First-principles data

## amorphous 2:1:2 indium-gallium-zinc oxide, O atom (of a hydroxyl; neighbours Zn at 2.07 Å (which has 4 O), In at 2.13 Å (6 O), In at 2.19 Å (5 O); H at 0.998 Å; 1.0 Å from the defect) at interstitial H (charge +1; as a hydroxyl; nearest metals Zn at 2.4 Å, Zn at 2.4 Å, In at 2.5 Å, In at 2.6 Å and Ga at 2.7 Å), broadened by 1 eV, energy scale aligned to the experimental peak of ZnO
LAK with a full core hole on r2SCAN geometries results
remark: not checked against measurements; a learned potential made the glass
peak cross-section of the O K-edge absorption (1st of 2 peaks): 0.89 Mb
peak cross-section of the O K-edge absorption (2nd of 2 peaks): 1.62 Mb

## amorphous In-Zn-O with In:Zn = 1:5, O atom (neighbours Zn at 1.90 Å (which has 4 O), Zn at 1.90 Å (4 O), In at 2.09 Å (6 O)), defect-free, melt-quenched sample 3, broadened by 1 eV, energy scale aligned to the experimental peak of ZnO
r2SCAN with a full core hole results
remark: not checked against measurements; a learned potential made the glass
peak cross-section of the O K-edge absorption (1st of 3 peaks): 0.79 Mb
peak cross-section of the O K-edge absorption (2nd of 3 peaks): 0.86 Mb
peak cross-section of the O K-edge absorption (3rd of 3 peaks): 0.38 Mb

## non-crystalline InGaZnO$_4$ formed by cooling at 3 kelvin per picosecond, mean spectrum of 64 random O atoms, no defects, spectrum broadened by 1 eV and calibrated in energy to the experimental ZnO peak
r2SCAN with a full core hole results
remark: not checked against measurements; a learned potential made the glass
peak cross-section of the O K-edge absorption (the only peak): 0.97 Mb

## amorphous In-Ga-O with In:Ga = 1:5, O atom (neighbours Ga at 1.86 Å (which has 4 O), Ga at 1.99 Å (4 O), In at 2.09 Å (6 O)), defect-free, melt-quenched sample 3, broadened by 1 eV, energy scale aligned to the experimental peak of ZnO
LAK with a full core hole on r2SCAN geometries results
remark: not checked against measurements; a learned potential made the glass
peak cross-section of the O K-edge absorption (1st of 3 peaks): 0.99 Mb
peak cross-section of the O K-edge absorption (2nd of 3 peaks): 0.75 Mb
peak cross-section of the O K-edge absorption (3rd of 3 peaks): 0.67 Mb

## amorphous In-Ga-Zn oxide (In:Ga:Zn = 1:1:2), O atom (neighbours Zn at 1.88 Å (which has 3 O), Zn at 1.93 Å (5 O), Zn at 1.94 Å (4 O); 3.32 Å from the defect) at an O vacancy (charge 0; the missing O was bonded to 2 In and 2 Zn; nearest metals Zn at 1.7 Å, In at 2.0 Å, In at 2.1 Å, Zn at 2.4 Å and In at 3.2 Å), 1 eV broadening, energy scale calibrated to ZnO's measured peak
r2SCAN with a full core hole results
remark: not checked against measurements; a learned potential made the glass
peak cross-section of the O K-edge absorption (1st of 3 peaks): 0.88 Mb
peak cross-section of the O K-edge absorption (2nd of 3 peaks): 0.76 Mb
peak cross-section of the O K-edge absorption (3rd of 3 peaks): 0.52 Mb

## amorphous Ga2O3, O atom (neighbours Ga at 1.82 Å (which has 4 O), Ga at 1.83 Å (4 O), Ga at 2.18 Å (5 O); 2.43 Å from the defect) at an O vacancy (charge +2; the missing O was bonded to 3 Ga; nearest metals Ga at 1.9 Å, Ga at 2.1 Å, Ga at 2.4 Å, Ga at 3.5 Å and Ga at 3.5 Å), 1 eV broadening, energy scale calibrated to ZnO's measured peak
r2SCAN with a full core hole results
remark: not checked against measurements; a learned potential made the glass
peak cross-section of the O K-edge absorption (1st of 3 peaks): 1.17 Mb
peak cross-section of the O K-edge absorption (2nd of 3 peaks): 0.81 Mb
peak cross-section of the O K-edge absorption (3rd of 3 peaks): 0.53 Mb

## amorphous Ga-Zn-O with Ga:Zn = 2:1, O atom (neighbours Ga at 1.86 Å (which has 4 O), Zn at 1.99 Å (4 O), Zn at 2.00 Å (4 O), Zn at 2.09 Å (4 O)), defect-free, melt-quenched sample 1, broadened by 1 eV, energy scale aligned to the experimental peak of ZnO
LAK with a full core hole on r2SCAN geometries results
remark: not checked against measurements; a learned potential made the glass
peak cross-section of the O K-edge absorption (1st of 3 peaks): 1.29 Mb
peak cross-section of the O K-edge absorption (2nd of 3 peaks): 0.95 Mb
peak cross-section of the O K-edge absorption (3rd of 3 peaks): 0.35 Mb

## amorphous 1:4:1 indium-gallium-zinc oxide, O atom (neighbours Ga at 1.83 Å (which has 4 O), Ga at 1.92 Å (5 O), Ga at 1.98 Å (5 O)), defect-free, melt-quenched sample 1, broadened by 1 eV, energy scale aligned to the experimental peak of ZnO
LAK with a full core hole on r2SCAN geometries results
remark: not checked against measurements; a learned potential made the glass
peak cross-section of the O K-edge absorption (1st of 4 peaks): 0.95 Mb
peak cross-section of the O K-edge absorption (2nd of 4 peaks): 0.85 Mb
peak cross-section of the O K-edge absorption (3rd of 4 peaks): 0.55 Mb
peak cross-section of the O K-edge absorption (4th of 4 peaks): 0.46 Mb

## amorphous 1:3:6 indium-gallium-zinc oxide, O atom (neighbours Ga at 1.80 Å (which has 4 O), Zn at 1.91 Å (4 O), Zn at 1.92 Å (5 O); 3.78 Å from the defect) at an O vacancy (charge 0; the missing O was bonded to 2 Ga and 1 Zn; nearest metals Ga at 1.0 Å, Ga at 2.0 Å, Zn at 2.4 Å, Zn at 3.1 Å and Zn at 3.6 Å), broadened by 1 eV, energy scale aligned to the experimental peak of ZnO
LAK with a full core hole on r2SCAN geometries results
remark: not checked against measurements; a learned potential made the glass
peak cross-section of the O K-edge absorption (1st of 2 peaks): 1.18 Mb
peak cross-section of the O K-edge absorption (2nd of 2 peaks): 0.34 Mb

## amorphous Ga-Zn-O with Ga:Zn = 1:5, O atom (neighbours Zn at 1.95 Å (which has 4 O), Zn at 2.02 Å (4 O), Zn at 2.02 Å (4 O), Zn at 2.07 Å (4 O)), defect-free, melt-quenched sample 1, broadened by 1 eV, energy scale aligned to the experimental peak of ZnO
r2SCAN with half a core hole results
remark: not checked against measurements; a learned potential made the glass
peak cross-section of the O K-edge absorption (1st of 2 peaks): 1.32 Mb
peak cross-section of the O K-edge absorption (2nd of 2 peaks): 0.52 Mb

## amorphous 3:1:1 indium-gallium-zinc oxide, O atom (neighbours In at 2.01 Å (which has 4 O), In at 2.14 Å (5 O), In at 2.24 Å (6 O); 2.52 Å from the defect) at an O vacancy (charge 0; the missing O was bonded to 2 In and 1 Ga; nearest metals In at 1.6 Å, Ga at 1.7 Å, In at 2.2 Å, In at 3.1 Å and Zn at 3.5 Å), broadened by 1 eV, energy scale aligned to the experimental peak of ZnO
r2SCAN with a full core hole results
remark: not checked against measurements; a learned potential made the glass
peak cross-section of the O K-edge absorption (1st of 4 peaks): 1.08 Mb
peak cross-section of the O K-edge absorption (2nd of 4 peaks): 0.56 Mb
peak cross-section of the O K-edge absorption (3rd of 4 peaks): 0.47 Mb
peak cross-section of the O K-edge absorption (4th of 4 peaks): 0.52 Mb

## amorphous In-Ga-O with In:Ga = 1:1, O atom (neighbours Ga at 1.84 Å (which has 4 O), Ga at 1.86 Å (4 O), In at 2.16 Å (5 O); 3.61 Å from the defect) at an O vacancy (charge +2; the missing O was bonded to 1 In and 2 Ga; nearest metals Ga at 1.8 Å, In at 1.9 Å, Ga at 2.9 Å, Ga at 3.2 Å and In at 3.7 Å), broadened by 1 eV, energy scale aligned to the experimental peak of ZnO
LAK with a full core hole on r2SCAN geometries results
remark: not checked against measurements; a learned potential made the glass
peak cross-section of the O K-edge absorption (1st of 3 peaks): 1.22 Mb
peak cross-section of the O K-edge absorption (2nd of 3 peaks): 0.68 Mb
peak cross-section of the O K-edge absorption (3rd of 3 peaks): 0.44 Mb

## amorphous In-Ga-Zn oxide (In:Ga:Zn = 3:2:1), O atom (neighbours In at 2.11 Å (which has 6 O), In at 2.16 Å (6 O), Zn at 2.27 Å (5 O), In at 2.32 Å (6 O)), defect-free, quenched sample 3, 1 eV broadening, energy scale calibrated to ZnO's measured peak
r2SCAN with a full core hole results
remark: not checked against measurements; a learned potential made the glass
peak cross-section of the O K-edge absorption (1st of 2 peaks): 1.13 Mb
peak cross-section of the O K-edge absorption (2nd of 2 peaks): 0.78 Mb

## amorphous In-Ga-O with In:Ga = 1:2, O atom (neighbours Ga at 1.80 Å (which has 4 O), Ga at 1.88 Å (4 O), In at 2.13 Å (5 O); 1.42 Å from the defect) at an O vacancy (charge +2; the missing O was bonded to 1 In and 2 Ga; nearest metals Ga at 1.7 Å, Ga at 1.9 Å, In at 2.2 Å, In at 3.2 Å and Ga at 3.5 Å), broadened by 1 eV, energy scale aligned to the experimental peak of ZnO
r2SCAN with half a core hole results
remark: not checked against measurements; a learned potential made the glass
peak cross-section of the O K-edge absorption (1st of 2 peaks): 1.24 Mb
peak cross-section of the O K-edge absorption (2nd of 2 peaks): 0.81 Mb

## amorphous 2:3:1 indium-gallium-zinc oxide, O atom (neighbours Ga at 1.93 Å (which has 4 O), In at 2.16 Å (6 O), In at 2.18 Å (5 O), In at 2.41 Å (6 O)), defect-free, melt-quenched sample 2, broadened by 1 eV, energy scale aligned to the experimental peak of ZnO
r2SCAN with half a core hole results
remark: not checked against measurements; a learned potential made the glass
peak cross-section of the O K-edge absorption (1st of 2 peaks): 1.18 Mb
peak cross-section of the O K-edge absorption (2nd of 2 peaks): 0.88 Mb

## amorphous In-Zn-O with In:Zn = 2:1, O atom (neighbours Zn at 2.04 Å (which has 4 O), In at 2.14 Å (6 O), In at 2.15 Å (5 O), In at 2.17 Å (5 O)), defect-free, melt-quenched sample 5, broadened by 1 eV, energy scale aligned to the experimental peak of ZnO
r2SCAN with half a core hole results
remark: not checked against measurements; a learned potential made the glass
peak cross-section of the O K-edge absorption (1st of 4 peaks): 0.91 Mb
peak cross-section of the O K-edge absorption (2nd of 4 peaks): 0.76 Mb
peak cross-section of the O K-edge absorption (3rd of 4 peaks): 0.90 Mb
peak cross-section of the O K-edge absorption (4th of 4 peaks): 0.44 Mb